First-principles data

compound  space group  case  functional  remark  result
alpha-Al2O3  R-3c  S incorporated on the O sublattice (S_O), net magnetization 0 μB (q = +4), 1 μB (q = +3)  r2SCAN + one-dimensional multiphonon theory with HSE06 coupling  it has rearranged away from the named sites; one charge is never the lowest (negative U); an unsure charge correction; the carrier changes its orbital on the way; from an extrapolated curve; other routes probably dominate; such values missed their lab check badly, and real capture can be far faster  direct multiphonon capture cross-section at 300 K (electron capture at charge +4) 1.2e-19 cm²
beta-Si3N4  -  Zr incorporated on the Si sublattice (Zr_Si), net magnetization 0 μB (q = 0), 1 μB (q = -1)  DD-r2SCAN + one-dimensional multiphonon theory with HSE06 coupling  such values missed their lab check badly, and real capture can be far faster  direct multiphonon capture cross-section at 300 K (electron capture at charge 0) 1.9e-17 cm²